DFT-r2SCAN predicts that an Al8In(001) slab [I4/mmm] (4.0 Å thick) has an average nearest-neighbor distance of 2.793 Å, a height difference between the highest and lowest nuclei in the film of 3.813 Å and a minimum distance between any two atoms of 2.750 Å.

DFT-HSE06 predicts that Cu substituting for Mg in Mg2Rh5CoB2 [P4/mbm] (1 in 8) has an electronic density of states near the Fermi level (within about 0.4 eV) of 0.242 states/eV per atom, a DOS spin polarization near EF of 4.11 %, a net spin magnetisation per cell of 11.08 μB and a max. atomic spin moment ms of 2.484 μB.

DFT-PBEsol predicts that the neutral H interstitial in AlGa6La [P4/mmm] (32-site supercell) has an electronic density of states near the Fermi level (within about 0.4 eV) of 0.352 states/eV per atom.

DFT (LDA) gives a wolframite-type MoMgO4(001) slab (9.8 Å thick) an IP of 8.32 eV.

DFT-HSE06 gives a neutral Ga-on-Mo antisite (site 3 of 3) in TiMo3Ga2C2 [P3m1] (32-atom cell) an electronic density of states near the Fermi level (within about 0.4 eV) of 0.345 states/eV per atom.

r²SCAN+SOC predicts that Ge-site Bi (next to 5 Ge, 2 Nb and 3 Ta) in Nb2TaGe6 [C222] (doped with 4.17% bismuth) has an electronic density of states near the Fermi level (within about 0.4 eV) of 0.331 states/eV per atom.

DFT-r2SCAN predicts that N substituting for S in a sheet of NiSeS (12.5% N) (remark: doubtful) has a vacuum work function of 5.22 eV.

DFT-PBEsol predicts that a Lu2Te3(11-20) slab [R-3] (3.7 Å thick) has a surface energy γ of 0.68 J m-2.

DFT-HSE06 predicts that a neutral Sn vacancy (site 3 of 3) in HfSn3O8 [Cm] (36-atom cell) has a calculated widest gap in the density of states around EF of 1.869 eV, a calculated energy of the lowest unoccupied state relative to the highest occupied state of 1.869 eV, a net spin magnetisation per cell of 4 μB and a max. atomic spin moment ms of 0.894 μB.

DFT-PBEsol gives a (001) slab of Ni4S (approx. thickness 10 Å, Mn instead of the outermost Ni) an average nearest-neighbor distance of 2.161 Å, a thickness between the outermost atoms of 9.110 Å and a first-neighbor distance from a substitutional site to the film's host atoms of 2.184 Å.

DFT-r2SCAN gives Bi substituting for Cd in CdGe2O5 [P-1] (1 in 4) (remark: doubtful) a substitutional energy of 2.17 eV.

r²SCAN+D3(BJ) predicts that In2S5 [C2/m] has a ΔHf of -0.39 eV/atom.

DFT-PBEsol gives the (010) surface of Pb3Zn2S5 [C2/m] (8.2 Å film) an IP of 5.01 eV.

DFT-r2SCAN predicts that a CaKClBr2(110) slab [Cmcm] (12.1 Å thick) has a CBM depth below vacuum of 1.95 eV.

DFT-HSE06 gives the (110) surface of Hf5Pd3 [P4/mmm] (9.1 Å film) a vacuum work function of 3.81 eV.

DFT-HSE06 gives a PtLaGeSi(010) slab [P2_1/m] (13.0 Å thick) a calculated electronic band gap of 0.00 eV.

DFT-r2SCAN gives NiPd4Co3 [P-6m2] an electronic density of states near the Fermi level (within about 0.4 eV) of 0.983 states/eV per atom, a DOS spin polarization near EF of -69.68 % and a max. atomic spin moment ms of 2.218 μB.

DFT-HSE06 predicts that a (001) film of WNiSi (about 10 Å thick (on the ordered crystal's own axes), with Mo for the outermost W) has an electronic density of states near the Fermi level (within about 0.2 eV) of 0.416 states/eV per atom.

r²SCAN+SOC gives the (101) surface of Zr4GeSi [P4/mcc] (4.1 Å film) a vacuum work function of 3.50 eV.

OFR2 gives PbIn7O12 [P1] (near configuration) (remark: doubtful: it includes the strain energy of another functional's geometry) a pair binding energy (negative = bound) of -0.222 eV.

DFT-r2SCAN predicts that a neutral S-on-Zr antisite in Hf2Zr2NbS10 [P-3m1] (45-atom cell, from the pure elements) (remark: doubtful: it includes the strain energy of another functional's geometry) has an E_f of 7.08 eV.

DFT-HSE06 predicts that In substituting for Sn (site 6 of 7) in Sn7Si9 [Pmm2] (1 in 14) has a calculated energy of the lowest unoccupied state relative to the highest occupied state of 0.000 eV.

DFT-r2SCAN predicts that a Sn4Cu2Ni(001) slab [C2/m] (5.1 Å thick) has an average nearest-neighbor distance of 2.592 Å, a height difference between the highest and lowest nuclei in the film of 2.972 Å and a minimum distance between any two atoms of 2.591 Å.

DFT-r2SCAN predicts that GaCd3 [Cmcm] has a ΔHf of 0.09 eV/atom.

DFT-r2SCAN gives P-site Te in chalcopyrite CdGeP2 (1/16 substitution) an a-axis lattice constant of 5.797 Å, a unit-cell edge length c of 11.01 Å, a mean dopant–neighbour distance over the 4 closest atoms of 2.752 Å and a relative change in volume per atom of 2.827 %.

GW (G0W0@PBEsol) gives Ag substituting for Cu in Cu2Al2Se3Te [C2] (12.5% Ag) a calculated widest gap in the density of states around EF of 1.726 eV and a calculated energy of the lowest unoccupied state relative to the highest occupied state of 1.726 eV.

optB86b-vdW gives Bi substituting for Si in Ni3Si [Pm-3m] (1 in 8) a substitutional energy of 2.90 eV.

DFT-HSE06 gives Ir3Ti [P6_3/mmc] an electronic density of states near the Fermi level (within about 0.4 eV) of 0.531 states/eV per atom.

r²SCAN+D4 gives S-site As (next to 1 Ca and 5 Sr) in ordered Sr0.75Ca0.25S [Cmmm] (1/16 substitution) a net spin magnetisation per cell of 1 μB and a max. atomic spin moment ms of 0.580 μB.

WC predicts that Ta-site Sc in NiTa3 [Pm-3n] (1/24 substitution) has an electronic density of states near the Fermi level (within about 0.4 eV) of 0.907 states/eV per atom.

DFT-HSE06 gives a Nb3AsP2(010) slab [Fdd2] (7.1 Å thick) a CBM depth below vacuum of 4.02 eV.

DFT-r2SCAN gives Ag substituting for Au in BaMgAu2Ga [I-4m2] (1 in 10) a substitutional energy of 0.99 eV.